Simulation summary

formula; system; functional; remark; energy of the solute at its most stable segregation site minus that at an interstitial site in bulk WSi2 [eV]
interstitial C at the (112)[1-10] symmetric tilt grain boundary in C11b WSi2; solute coverage of one atom per 0.82 nm²; DFT-PBEsol; not checked against measurements; -2.31
C interstitial at the coincidence-lattice interface between tetragonal WSi2(110) and Si-terminated 3C-SiC(111); 1 solute per 0.71 nm², 4:9 surface unit cell match, twist angle 0.2°, SiC strain -1.7% and -2.5%; DFT-PBEsol; "not checked against measurements; an idealized interface, with no sites tried inside the SiC"; -4.01